Calculations on Mn_Fe in FeCoPd2 (Pmmm) (1 out of 8) with GGA-PBE yield a substitutional energy of -0.2 eV.
Calculations on Al_Cd (site 1 of 3) in ordered Cd0.75Hg0.25Se (P3m1) (1 out of 12) with PBE+D3 (remark: doubtful: it includes the strain energy of another functional's geometry) yield a substitutional energy of 0.0 eV.
With DFT-LDA, we obtain for I_Te (next to 3 Mo) in ordered W0.5Mo0.5Te2 (P-6m2) (1 out of 16) (remark: doubtful: it includes the strain energy of another functional's geometry) a substitutional energy of 0.4 eV.
Calculations on Sb substituting for Pt in Cs2PtH6 (Fm-3m) (1 in 4) with r2SCAN meta-GGA (remark: doubtful: it includes the strain energy of another functional's geometry) yield a substitutional energy of 5.0 eV.
Calculations on Al_Pd in fcc Pd (1 out of 27) with PET-OMat-S (machine-learned potential) yield a substitutional energy of -2.8 eV.
Calculations on Cl_O (next to 5 Ca and 1 Cd) in Ca3CdO4 (Cmmm) (1 out of 16) with r2SCAN meta-GGA yield a substitutional energy of 4.1 eV.
With DFT-LDA, we obtain for O_N in c-BN (1 out of 27) (remark: doubtful: it includes the strain energy of another functional's geometry) a substitutional energy of 2.3 eV.
With GGA-PBEsol, we obtain for Zn_Tl in Tl2BiSbTe4 (P-1) (1 out of 8) (remark: doubtful) a substitutional energy of 1.0 eV.
With PBE+D3(BJ), we obtain for Se_Sb in ordered In0.5Ga0.5As0.5Sb0.5 (P3m1) (1 out of 9) (remark: doubtful: it includes the strain energy of another functional's geometry) a substitutional energy of -0.3 eV.
Calculations on Zr_Hf in HfTi2O6 (C2) (1 out of 4) with PET-OMAD-S (machine-learned potential) yield a substitutional energy of 0.2 eV.
Calculations on Cd_Lu in LuF3 (P-3m1) (+1.2% biaxial strain in the (0001) plane, 1/9 doping) with MACE-MPA-0 (machine-learned potential) yield a substitutional energy of 8.9 eV.
Calculations on Sb_Si in β-Si3N4 (1 out of 18) with GGA-PBE (remark: doubtful: it includes the strain energy of another functional's geometry) yield a substitutional energy of 7.2 eV.
Calculations on Nb_W in hexagonal WSi2 (P6_222) (1 out of 9) with r2SCAN+rVV10 yield a substitutional energy of -1.0 eV.
Calculations on Bi_Te (next to 2 Ga) in AlGaS2Te (Imm2) (1 out of 6) with GGA-PBEsol yield a substitutional energy of 1.2 eV.
With r2SCAN meta-GGA, we obtain for P substituting for C (next to 1 Nb and 3 Si) in NbSiC2 (P63mc) (1 in 16) a substitutional energy of -0.2 eV.
With AM05, we obtain for Zn_Pt in face-centered cubic Pt (1 out of 27) (remark: doubtful: it includes the strain energy of another functional's geometry) a substitutional energy of -1.5 eV.
With r2SCAN meta-GGA, we obtain for As_Si (site 1 of 5) in ordered CoNiSi3.5Ge0.5 (Fmm2) (1 out of 14) a substitutional energy of 1.0 eV.
With GGA-PBEsol, we obtain for Ga substituting for Ge in Ba2ZnGe2O7 (P-421m) (1 in 4) a substitutional energy of 2.1 eV.
Calculations on N_O in cuprite-type Ag2O (1 out of 8) with PBE+D3 (remark: doubtful: it includes the strain energy of another functional's geometry) yield a substitutional energy of 2.7 eV.
With PET-OMAD-S (machine-learned potential), we obtain for In substituting for Na in NaAg2 (Fd-3m) (1 in 8) a substitutional energy of 0.3 eV.
With GGA-PBE, we obtain for Bi_Si (next to 3 Ge, 3 Mo, 2 Si and 2 W) in ordered W0.25Mo0.75GeSi (P4mm) (1 out of 8) a substitutional energy of 3.3 eV.
Calculations on Ga_Sn in SnGe2Se2Te (P3m1) (1 out of 4) with MACE-MPA-0 (machine-learned potential) yield a substitutional energy of 0.1 eV.
Calculations on Bi_Se (site 2 of 3) in ZnCr2O2Se2 (Cm) (1 out of 8) with GGA-PBEsol yield a substitutional energy of 2.0 eV.
With DFT-LDA, we obtain for C_N in V3GeN (Cmcm) (1 out of 6) (remark: doubtful: it includes the strain energy of another functional's geometry) a substitutional energy of 2.1 eV.
With r2SCAN+rVV10, we obtain for Si substituting for Al (site 1 of 2) in InB2AlP4 (Amm2) (1 in 4) a substitutional energy of 1.5 eV.
With PET-OMat-S (machine-learned potential), we obtain for Sc_Nb in NbMoCo4 (F-43m) (1 out of 4) a substitutional energy of -0.1 eV.
With GGA-PBE, we obtain for Mn_Fe in C15 LuFe2 (1 out of 16) a substitutional energy of 0.3 eV.
Calculations on Si_Ga in a sheet of GaTeCl (1 out of 12) with SevenNet-l3i5 (machine-learned potential) yield a substitutional energy of 0.6 eV.
Calculations on Zn_Ga (site 2 of 5) in Ga5AlAs6 (P3m1) (1 out of 15) with r2SCAN meta-GGA (remark: doubtful: it includes the strain energy of another functional's geometry) yield a substitutional energy of 0.8 eV.
With WC, we obtain for Sn_In in ordered In0.5Al0.5P0.5As0.5 (R3m) (1 out of 7) (remark: doubtful: it includes the strain energy of another functional's geometry) a substitutional energy of 1.1 eV.
With MACE-MPA-0 (machine-learned potential), we obtain for Sr_La in LaYScAlO6 (R3) (1 out of 4) a substitutional energy of 2.6 eV.
With GGA-PBE, we obtain for Ba_K in KNaTiF6 (F-43m) (1 out of 4) a substitutional energy of -1.4 eV.